With rev-vdW-DF2, we obtain for Sn₂CuAg₅ [Pmm2, no. 25] (biaxial ε_∥ = -3%, (100) plane) a near-Fermi-level density of states (DOS, window half-width ≈ 0.2 eV) of 0.273 states/eV per atom.
Calculations on NiSc₆Te₂ [P6̄2m, no. 189] with DFT-LDA yield a near-Fermi-level density of states (DOS, window half-width ≈ 0.2 eV) of 1.286 states/eV per atom.